Simulation summary

Compound, Symmetry, Method, Result
Bi2Y, "I4/mcm, No. 140", r2SCAN+rVV10, unscreened Drude ħω_p 5.21 eV; smallest principal Drude plasma energy ħω_p 1.10 eV; lowest plasmon energy 14.02 eV; opaque-surface solar absorptance α_sol 44 %; daylight transmittance of a 10 nm film 26 %; energy width ΔE of the hyperbolic window 0.76 eV
BaCa2MgPt, P4/mmm, r2SCAN, unscreened Drude ħω_p 3.10 eV; smallest principal Drude plasma energy ħω_p 2.89 eV; lowest plasmon energy 7.39 eV; negative of the ratio of the real to the imaginary part of the permittivity at 633 nm 0.46; opaque-surface solar absorptance α_sol 48 %; daylight transmittance of a 10 nm film 44 %
Ir7Si4Y3, "C2/m, No. 12", r2SCAN, unscreened Drude ħω_p 2.64 eV; smallest principal Drude plasma energy ħω_p 1.80 eV; lowest plasmon energy 20.43 eV; opaque-surface solar absorptance α_sol 45 %; daylight transmittance of a 10 nm film 24 %; energy width ΔE of the hyperbolic window 0.00 eV
Mg2Pd8Al, C2/m, r2SCAN, unscreened Drude ħω_p 4.33 eV; smallest principal Drude plasma energy ħω_p 3.46 eV; negative of the ratio of the real to the imaginary part of the permittivity at 633 nm 0.38; opaque-surface solar absorptance α_sol 37 %; daylight transmittance of a 10 nm film 26 %; energy width ΔE of the hyperbolic window 0.00 eV
Sc2CuN, Cmcm, r2SCAN, unscreened Drude ħω_p 1.87 eV; smallest principal Drude plasma energy ħω_p 1.77 eV; lowest plasmon energy 13.52 eV; opaque-surface solar absorptance α_sol 54 %; daylight transmittance of a 10 nm film 36 %; energy width ΔE of the hyperbolic window 0.00 eV
Al2Pd8Pt, "C2/m, No. 12", r2SCAN, unscreened Drude ħω_p 3.37 eV; smallest principal Drude plasma energy ħω_p 3.09 eV; negative of the ratio of the real to the imaginary part of the permittivity at 633 nm 0.47; opaque-surface solar absorptance α_sol 33 %; daylight transmittance of a 10 nm film 21 %; energy width ΔE of the hyperbolic window 0.00 eV
ZrNbSi, I4/mmm, r2SCAN, unscreened Drude ħω_p 4.46 eV; smallest principal Drude plasma energy ħω_p 3.49 eV; lowest plasmon energy 18.05 eV; opaque-surface solar absorptance α_sol 42 %; daylight transmittance of a 10 nm film 20 %; energy width ΔE of the hyperbolic window 0.00 eV
CuGa8Zn2, "C2/m, No. 12", r2SCAN, unscreened Drude ħω_p 6.28 eV; smallest principal Drude plasma energy ħω_p 5.03 eV; lowest plasmon energy 13.64 eV; negative of the ratio of the real to the imaginary part of the permittivity at 633 nm 0.83; opaque-surface solar absorptance α_sol 22 %; daylight transmittance of a 10 nm film 10 %
ErSi, "Cmcm, No. 63", r2SCAN, unscreened Drude ħω_p 3.99 eV; smallest principal Drude plasma energy ħω_p 2.22 eV; lowest plasmon energy 15.36 eV; opaque-surface solar absorptance α_sol 52 %; daylight transmittance of a 10 nm film 31 %; energy width ΔE of the hyperbolic window 0.43 eV
In3Rh, "Pnma, No. 62", r2SCAN, unscreened Drude ħω_p 3.89 eV; smallest principal Drude plasma energy ħω_p 3.75 eV; lowest plasmon energy 12.40 eV; opaque-surface solar absorptance α_sol 42 %; daylight transmittance of a 10 nm film 19 %; energy width ΔE of the hyperbolic window 0.00 eV
Ag4LaSc5, "P4/mmm, No. 123", r2SCAN, unscreened Drude ħω_p 4.10 eV; smallest principal Drude plasma energy ħω_p 2.64 eV; lowest plasmon energy 11.14 eV; negative of the ratio of the real to the imaginary part of the permittivity at 633 nm 0.47; opaque-surface solar absorptance α_sol 38 %; daylight transmittance of a 10 nm film 39 %
Ca5Ni3, "I4/mcm, No. 140", r2SCAN, unscreened Drude ħω_p 2.06 eV; smallest principal Drude plasma energy ħω_p 1.94 eV; lowest plasmon energy 8.56 eV; negative of the ratio of the real to the imaginary part of the permittivity at 633 nm 0.41; opaque-surface solar absorptance α_sol 40 %; daylight transmittance of a 10 nm film 32 %